Q: What does B3LYP-D4/C-PCM give for the second transition state in the aqueous cleavage of the Si-O bond of Si(CH3)2(OH)-OSiH3 (a cluster model of a low-k organosilicate) by HF2⁻ (3 further explicit waters, etchant at 1 mol/L, associative path; at this point: Si-O breaks and H transfer)?
A: The internuclear distance of the scissile Si–O bond to the leaving group is 2.104 Å and the magnitude of the imaginary wavenumber is 135 cm⁻¹.

Task: estimate the DFT-HSE06 result for F$_{i}$ migration in c-In$_{2}$O$_{3}$ (path: the lowest for long-range travel, charge -1) (remark: not checked against measurements).
Answer: diffusion barrier 1.78 eV, migration volume (positive if pressure raises the barrier) 1.3 Å³, rate of change of the diffusion barrier with equibiaxial tensile strain in the (001) plane, lowest value over orientations -52 meV/%, biaxial strain sensitivity of the activation energy for migration, (001) plane, tension positive, signed maximum over orientations 52 meV/%, minimum strain derivative of the migration barrier over orientations, uniaxial stress along [110] (tensile strain positive) -53 meV/% and upper limit over orientations of the slope of hopping barrier versus tensile strain, uniaxial loading along [110] 28 meV/%

Task: estimate the r²SCAN+rVV10//rev-vdW-DF2 result for the reaction Ni(iPr-dad)* → Ni* + iPr-dad* on Ni-terminated δ-Ni2Si(100) (axes b < a < c) (iPr-dad: 1,4-diisopropyl-1,4-diazabutadiene) (remark: the same calculation in rev-vdW-DF2 missed its lab check; an earlier saddle may be higher).
Answer: E$_{a}$ from the adsorbed reactant 0.66 eV

Task: estimate the r²SCAN ΔSCF result for the B$_{Si}$–Na$_{i}$ pair in Si (charge 0, atom: Si with 1 B at 2.18 Å, 3 Si at 2.36 to 2.49 Å and 1 Na at 2.67 Å, 2.2 Å from the defect) (remark: such values missed their lab check; one k-point can split like atoms by about 0.3 eV; the frozen core may make Si's shifts 10 to 20% too large).
Answer: Si 2p core-electron binding energy shift (ΔCEBE) relative to the pristine lattice 0.07 eV, initial-state component of the silicon 2p XPS chemical shift, referenced to the defect-free host 0.09 eV and final-state contribution to the Si 2p core-level shift relative to the perfect crystal -0.02 eV